Computed values

triclinic NbSbO<sub>5</sub> [P-1] by r2SCAN meta-GGA => ρ<sub>calc</sub> 5.89 g/cm^3, formation energy with respect to competing phases -28 meV per atom, cohesive energy 5.49 eV per atom
trigonal AlGa<sub>5</sub>Sb<sub>5</sub>As [P3m1] by r2SCAN+rVV10 => ρ<sub>calc</sub> 5.34 g/cm^3, formation energy with respect to competing phases 37 meV per atom, cohesive energy 3.22 eV per atom
rhombohedral Ga<sub>2</sub>Th<sub>2</sub>NaGe<sub>2</sub>N<sub>2</sub> [R-3m] by r2SCAN+rVV10 => ρ<sub>calc</sub> 7.35 g/cm^3, formation energy with respect to competing phases -10 meV per atom, cohesive energy 5.16 eV per atom, electronic density of states at the Fermi level N(E<sub>F</sub>) 0.13 per eV per atom
Ti2W3N6 [P63/mcm] by r2SCAN meta-GGA => ρ<sub>calc</sub> 10.48 g/cm^3, formation energy with respect to competing phases 85 meV per atom, cohesive energy 6.66 eV per atom, electronic density of states at the Fermi level N(E<sub>F</sub>) 0.18 per eV per atom
trigonal Zr<sub>28</sub>Ti<sub>8</sub>In<sub>9</sub>Pb<sub>3</sub>C<sub>20</sub>Bi<sub>8</sub>As [P3m1] by r2SCAN meta-GGA => ρ<sub>calc</sub> 7.66 g/cm^3, formation energy with respect to competing phases 82 meV per atom, cohesive energy 5.93 eV per atom, electronic density of states at the Fermi level N(E<sub>F</sub>) 0.31 per eV per atom
rhombohedral ordered PdIn<sub>0.25</sub>Ga<sub>0.75</sub> [R3] by r2SCAN meta-GGA => ρ<sub>calc</sub> 9.96 g/cm^3, formation energy with respect to competing phases 24 meV per atom, cohesive energy 4.02 eV per atom, electronic density of states at the Fermi level N(E<sub>F</sub>) 0.28 per eV per atom
orthorhombic Ca<sub>2</sub>ZnSn<sub>2</sub>O<sub>7</sub> (calcium zinc tin oxide) [Cmc2<sub>1</sub>] by r2SCAN+rVV10 => ρ<sub>calc</sub> 5.56 g/cm^3, formation energy with respect to competing phases 97 meV per atom, cohesive energy 5.08 eV per atom
orthorhombic Mn-Ir-Ga compound MnIr<sub>3</sub>Ga<sub>2</sub> [Immm] by r2SCAN meta-GGA => ρ<sub>calc</sub> 15.39 g/cm^3, formation energy with respect to competing phases -3 meV per atom, cohesive energy 5.55 eV per atom, electronic density of states at the Fermi level N(E<sub>F</sub>) 0.23 per eV per atom
Hf6Sb2N [P21212] by r2SCAN meta-GGA => ρ<sub>calc</sub> 11.90 g/cm^3, formation energy with respect to competing phases 136 meV per atom, cohesive energy 6.01 eV per atom, electronic density of states at the Fermi level N(E<sub>F</sub>) 0.54 per eV per atom
HfTi2O6 [Fddd] by r2SCAN meta-GGA => ρ<sub>calc</sub> 5.57 g/cm^3, formation energy with respect to competing phases 36 meV per atom, cohesive energy 7.09 eV per atom
monoclinic scandium difluoride [P2<sub>1</sub>/c] by r2SCAN meta-GGA => ρ<sub>calc</sub> 3.34 g/cm^3, formation energy with respect to competing phases 241 meV per atom, cohesive energy 5.47 eV per atom
tetragonal Cd<sub>3</sub>Mg<sub>2</sub>TeS<sub>4</sub> [I-4m2] by r2SCAN+rVV10 => ρ<sub>calc</sub> 4.16 g/cm^3, formation energy with respect to competing phases 51 meV per atom, cohesive energy 3.29 eV per atom